First-principles data

When SrBeF4 (space group I41/a) is calculated with DFT (r2SCAN), the calculated density is 3.90 g/cm3, the ΔE vs. competing phases is 10 meV atom⁻¹ and the E_coh is 5.43 eV per atom.
We ran DFT (r2SCAN) on HBO₂ (space group Cc, no. 9) and found that its calculated density is 2.64 g/cm3, its ΔE vs. competing phases is 63 meV atom⁻¹ and its E_coh is 5.50 eV per atom. When HBO2 (I, cubic, P-43n) is measured, the density is 2.486 g/cm³.
When Sn(SeO₃)₂ (space group P2₁/c, no. 14) is calculated with DFT-PBE, the calculated density is 4.28 g/cm3, the ΔE vs. competing phases is -38 meV atom⁻¹ and the E_coh is 4.05 eV per atom. Experiment gives it a density of 4.68 g/cm³ (β, monoclinic, single crystal, calculated from X-ray cell).
We ran r2SCAN+rVV10 on Ca(OH)2·H2O (space group Pmc21) and found that its calculated density is 2.35 g/cm3, its ΔE vs. competing phases is 6 meV atom⁻¹ and its E_coh is 4.19 eV per atom.
We ran DFT (r2SCAN) on LaPt₃S₄ (space group Pm3̄n, no. 223) and found that its calculated density is 9.28 g/cm3, its E_coh is 5.18 eV per atom and its electronic DOS g(EF) is 0.452 per eV per atom.
We ran r2SCAN+rVV10 on Li₂SrCl₄ (space group I4̄2m, no. 121) and found that its calculated density is 2.61 g/cm3, its ΔE vs. competing phases is 141 meV atom⁻¹ and its E_coh is 3.82 eV per atom.
We ran r2SCAN+rVV10 on NaTl2VSe4 (space group I-42m) and found that its calculated density is 5.73 g/cm3, its ΔE vs. competing phases is 100 meV atom⁻¹, its E_coh is 3.38 eV per atom and its electronic DOS g(EF) is 0.13 per eV per atom.
When Ni3Pb2S2 (space group R-3m) is calculated with DFT-PBE, the calculated density is 8.43 g/cm3, the ΔE vs. competing phases is 8 meV atom⁻¹, the E_coh is 4.08 eV per atom and the electronic DOS g(EF) is 0.46 per eV per atom. As measured, it has a density of 8.867 g/cm³ (β, shandite, X-ray).
We ran r2SCAN+U on LiV₃O₆ (space group P1, no. 1) and found that its calculated density is 4.33 g/cm3 and its ΔE vs. competing phases is 32 meV atom⁻¹.
When Na₂O (space group P4/nmm, no. 129) is calculated with DFT (r2SCAN), the calculated density is 2.52 g/cm3, the ΔE vs. competing phases is 107 meV atom⁻¹ and the E_coh is 2.91 eV per atom. Experimentally, Na2O (Fm-3m) has a density of 2.395 g/cm³. Experimentally, Na2O (antifluorite, Fm-3m) has a cohesive energy of 3.047 eV per atom.
When Ta₂GeC (space group P6₃/mmc, no. 194) is calculated with DFT-PBE, the calculated density is 12.93 g/cm3, the ΔE vs. competing phases is -13 meV atom⁻¹, the E_coh is 7.46 eV per atom and the electronic DOS g(EF) is 0.33 per eV per atom.
We ran r2SCAN+rVV10 on CaSb2O4 (space group C2/m) and found that its calculated density is 5.04 g/cm3, its ΔE vs. competing phases is 16 meV atom⁻¹ and its E_coh is 4.81 eV per atom.
We ran DFT-PBE on EuRu₄B₄ (space group P4₂/n, no. 86) and found that its calculated density is 8.78 g/cm3, its E_coh is 6.40 eV per atom and its electronic DOS g(EF) is 0.92 per eV per atom.
When LaMgCo₂Ni₂ (space group Imm2, no. 44) is calculated with DFT (r2SCAN), the calculated density is 7.27 g/cm3, the ΔE vs. competing phases is 91 meV atom⁻¹, the E_coh is 4.14 eV per atom and the electronic DOS g(EF) is 0.32 per eV per atom.
When Na₂Mn₃F₁₂ (space group P2, no. 3) is calculated with r2SCAN+U, the calculated density is 3.30 g/cm3 and the ΔE vs. competing phases is 51 meV atom⁻¹.
We ran DFT-PBE on TlScTe₂ (space group R3̄m, no. 166) and found that its calculated density is 6.52 g/cm3, its ΔE vs. competing phases is -45 meV atom⁻¹ and its E_coh is 3.67 eV per atom.